Simulation summary

r2SCAN+U+rVV10 run on KLi₂VCl₆ (R3̄) finished: effective density of states for holes at T = 300 K = 4.8e+20 cm⁻³, energy offset ΔE to the next same-spin valence band = 0.07 eV, energy separation between the spin-up and spin-down valence-band maxima = 1.00 eV
DFT-r2SCAN run on Hf₂NiZnN (P4/nmm) finished: plasma frequency = 4.73 eV, rms Fermi velocity ⟨v_F²⟩^(1/2) = 5.94 ×10⁵ m/s, ρ0 × λ = 14.0 ×10⁻¹⁶ Ω m², minimum unscreened plasma frequency = 1.41 eV, ωp,max = 5.71 eV, product of bulk resistivity and mean free path (ρ0λ) along the optimal axis = 9.67 ×10⁻¹⁶ Ω m²
DFT-r2SCAN run on AcIrZn (P6₃/mmc) finished: shortest Ir–Zn distance = 2.54 Å, shortest Ac–Ir distance = 3.30 Å
DFT-r2SCAN run on Sc3RuGaAl2Ge2 (Amm2) finished: shortest Ru–Al distance = 2.55 Å, shortest Al–Ge distance = 2.60 Å, shortest Ru–Ga distance = 2.60 Å, shortest Sc–Ru distance = 2.76 Å
r2SCAN+rVV10 run on Ba6Sb2PN (P21/c) finished: hole effective mass perpendicular to the ab plane = 0.62 mₑ, hole effective mass along the b axis = 1.1 mₑ, hole mass along the a-axis = 1.4 mₑ
r2SCAN+rVV10 shifted to the HSE06 gap run on RbPuGe₂Br₈ (P1̄) finished: refractive index at 589 nm for light polarized at 40° to a = 1.88, refractive index n for 589 nm light polarised at 6° to the c axis = 1.94, index of refraction at 41° to the b-axis for a wavelength of 589 nm = 2.01
r2SCAN shifted to the HSE06 gap run on RbNaAuH₃ (P6₃/mmc) finished: direct absorption onset at α = 1 μm⁻¹ = 3.28 eV, calculated absorption edge offset above Eg = 0.48 eV, direct absorption onset at α = 10 μm⁻¹ = 3.55 eV, coefficient of direct absorption for 589 nm light = 0.00 per μm, η_max of an ideal 0.5 μm thick solar cell (direct transitions only) = 2.0 %
DFT-r2SCAN run on CrGeON (Pmc2₁) finished: avg. spin mag. moment per Cr (own + induced) = 4.5 μ_B